Calculated properties

WMo2 in Fmmm, (111) surface, ending in Mo over W by r2SCAN meta-GGA → surface energy 3.4 J/m2
CrFeB in I4/mcm, random alloy by r2SCAN meta-GGA → mixing energy 65.7 meV/atom, interaction parameter 0.394 eV per shared site, net spin moment 0.71 μB/atom, density 7.15 g/cm³, volume above Vegard's law 0.0 %
Cu2ZnSn0.625Ge0.375S4 in I-4, random alloy by HSE06 hybrid DFT → calculated band gap with spin-orbit coupling 1.48 eV, calculated gap bowing 0.19 eV
CaAuSn(001) surface in Imm2, top layer half a plane of Ca, then 2 Au by r2SCAN meta-GGA → work function 3.1 eV
AgZn3GaS5 in P1, nitrogen-for-sulfur substitution, Wyckoff position 1a (0.14, 0.52, 0.61) by r2SCAN with HSE06 band edges (remark: further charges may be stable) → unpaired electrons (charge 0) 1, unpaired electrons (charge -1) 0.00
LaNi2Si(0001) surface in R-3m, top layer half a plane of La, then Ni by r2SCAN meta-GGA → outer atoms move out from slab middle (La) -0.41 Å
zinc-blende Si0.5Ge0.5 in F-43m, phosphorus-for-germanium substitution neighboring oxygen in an interstitial position, atomically ordered alloy by HSE06 hybrid DFT → net spin moment (charge +1) 0 μB, net spin moment (charge -1) 0 μB
zinc-blende CdTe in F-43m, Ga on Cd's site next to a vacancy of Te by r2SCAN meta-GGA → binding energy (positive if they attract) (Ga_Cd(+1) + v_Te(+2) → Ga_Cd–v_Te(+3)) -0.80 eV, binding energy (positive if they attract) (Ga_Cd(+1) + v_Te(0) → Ga_Cd–v_Te(+1)) 0.38 eV
rock-salt SrSe(100) surface, top layer SrSe, then SrSe by r2SCAN+rVV10 → tensile surface stress averaged over directions 0.8 N/m
Ag4MnGe2S7(11-1) surface in Cc, top layer S, then Ag, from the bulk band edges by HSE06 hybrid DFT → electron affinity 4.2 eV
BaZnO2 in P3121 by r2SCAN with HSE06 band edges → p type limit above valence band 0.41 eV, n type limit below conduction band 0.37 eV
BaSO4 in Pnma, self-trapped hole by r2SCAN meta-GGA → trapping energy 1.06 eV, level above valence band 2.58 eV, distortion energy 1.52 eV